First-principles data

trigonal tricalcium dinitride in P-3m1, no. 164 was studied in DFT-PBEsol, where its atomic volume equals 16.9 A^3/atom.